## intermetallic Hf2NbAl [P4/mmm, #123], neutral niobium antisite on the aluminum site, 32-atom simulation cell
optPBE-vdW results
density of states within about 0.4 eV of the Fermi level: 1.024 states/eV per atom

## intermetallic Nb2V3Al [P63/mmc, #194]
r2SCAN+rVV10 results
density of states within about 0.4 eV of the Fermi level: 1.021 states/eV per atom

## Sc4Cu2GaAl [R-3m], neutral Al vacancy, 32-atom cell
r²SCAN results
density of states within about 0.4 eV of the Fermi level: 0.753 states/eV per atom

## intermetallic MgHfZn11 [P-1, #2]
r2SCAN+SOC results
density of states within about 0.4 eV of the Fermi level: 0.213 states/eV per atom

## FeAgCuO4 [Imma], neutral Fe-on-Ag antisite, 28-atom cell
r²SCAN results
remark: doubtful
density of states within about 0.4 eV of the Fermi level: 0.259 states/eV per atom
spin polarisation near the Fermi level: -72.62 %
net spin moment of the cell: 11 μB
largest spin moment on one atom: 3.758 μB

## intermetallic Sr2MgIn3Al4 [P-4m2, #115]
r2SCAN+rVV10 results
density of states within about 0.4 eV of the Fermi level: 0.244 states/eV per atom

## intermetallic TiV2Sn [P42/mmc, #131], neutral tin antisite on the titanium site, 32-atom simulation cell
r²SCAN results
density of states within about 0.4 eV of the Fermi level: 1.120 states/eV per atom

## intermetallic PdCu4 [C2/m, #12]
GGA-PBEsol results
density of states within about 0.4 eV of the Fermi level: 0.327 states/eV per atom

## Ta4NbMo2C7 [Cm], W substituting for Mo (site 1 of 2), 1 in 6
HISS results
density of states within about 0.4 eV of the Fermi level: 0.251 states/eV per atom

## intermetallic ScPtZn [Cmcm, #63], neutral scandium antisite on the zinc site, 36-atom simulation cell
MS-PBEl results
density of states within about 0.4 eV of the Fermi level: 0.479 states/eV per atom

## HfSb2 [P4/nmm]
GGA-PBEsol results
density of states within about 0.4 eV of the Fermi level: 0.346 states/eV per atom

## Ba2GaAl [R3m], neutral Ga-on-Al antisite, 28-atom cell
optB88-vdW results
density of states within about 0.4 eV of the Fermi level: 0.841 states/eV per atom

## V3AlC2 (vanadium aluminum carbide) [P63/mmc, #194]
r²SCAN results
density of states within about 0.4 eV of the Fermi level: 0.480 states/eV per atom

## Pt4In3Ga [Fmmm]
r²SCAN results
density of states within about 0.4 eV of the Fermi level: 0.360 states/eV per atom

## In3As2Sb [P-3m1, #164], neutral copper interstitial, 24-atom simulation cell
r²SCAN results
density of states within about 0.4 eV of the Fermi level: 0.408 states/eV per atom

## ReFeP (rhenium iron phosphide) [Pnma, #62]
TM results
density of states within about 0.4 eV of the Fermi level: 0.510 states/eV per atom

## NbMo2Pt2Si6 [Cm]
LDA (VWN) results
density of states within about 0.4 eV of the Fermi level: 0.511 states/eV per atom

## intermetallic Ca2Pt3CuAl4 [P-4m2, #115], neutral calcium antisite on the platinum site (4-fold site), 30-atom simulation cell
GGA-PBEsol results
remark: doubtful: it relaxed to a cell whose proportions differ from the given one's by over 8%
density of states within about 0.4 eV of the Fermi level: 0.499 states/eV per atom

## Y4SnBi2 [I-42d]
r2SCAN+rVV10 results
density of states within about 0.4 eV of the Fermi level: 0.854 states/eV per atom

## Ti4Mo2CoNi [I4/mmm]
LDA results
density of states within about 0.4 eV of the Fermi level: 0.938 states/eV per atom

## intermetallic Fe2Co3Pt2 [C2/m, #12]
r²SCAN results
remark: doubtful: it relaxed to a cell whose proportions differ from the given one's by over 8%
density of states within about 0.4 eV of the Fermi level: 0.661 states/eV per atom
spin polarisation near the Fermi level: -59.42 %
shear modulus (Hill average): 63.78 GPa
Young's modulus (Hill average): 173.2 GPa
largest spin moment on one atom: 3.132 μB
Poisson's ratio (Hill average): 0.358

## TaMo3S7Te [P3m1, #156]
rev-vdW-DF2 results
density of states within about 0.4 eV of the Fermi level: 0.248 states/eV per atom

## Zn2Au10Ga9Sb9 (zinc gold gallium antimonide) [Cm, #8], middle one of the dopant pairs
GGA-PBEsol results
density of states within about 0.4 eV of the Fermi level: 0.366 states/eV per atom

## NbWV2S8 [P3m1], Ta substituting for Nb, 1 in 4
rVV10 results
density of states within about 0.4 eV of the Fermi level: 0.409 states/eV per atom
spin polarisation near the Fermi level: -21.42 %
net spin moment of the cell: 7.28 μB
largest spin moment on one atom: 0.837 μB

## MoWRu5Cu [Amm2]
r2SCAN+SOC results
density of states within about 0.4 eV of the Fermi level: 0.743 states/eV per atom

## intermetallic Rb5Hg19 [I4/m, #87]
v2-sregTM results
density of states within about 0.4 eV of the Fermi level: 0.373 states/eV per atom

## LaZnAl2Si (lanthanum zinc aluminum silicide) [I4mm, #107], hafnium-on-lanthanum substitution, site fraction 1/9
mBEEF results
density of states within about 0.4 eV of the Fermi level: 0.449 states/eV per atom

## intermetallic NbCoAl5 [P4/mmm, #123], neutral cobalt antisite on the aluminum site (11-fold site), 28-atom simulation cell
HSE results
density of states within about 0.4 eV of the Fermi level: 0.280 states/eV per atom

## Nb2Pd9Sb (niobium palladium antimonide) [P4/mmm, #123], neutral carbon interstitial, 24-atom simulation cell
r2SCAN+SOC results
density of states within about 0.4 eV of the Fermi level: 0.590 states/eV per atom

## intermetallic MgRh2 [Fd-3m, #227], calcium-on-magnesium substitution, site fraction 1/8
HSE results
density of states within about 0.4 eV of the Fermi level: 0.555 states/eV per atom

## Ti6AsPO [Cm, #8]
r²SCAN results
density of states within about 0.4 eV of the Fermi level: 0.639 states/eV per atom
energy of mixing from Ti6As2O and Ti6P2O in the C2/m structure: 1.159 meV/atom

## CrCoNiPt [Pmmm]
r²SCAN results
density of states within about 0.4 eV of the Fermi level: 1.080 states/eV per atom
spin polarisation near the Fermi level: 33.50 %
largest spin moment on one atom: 2.599 μB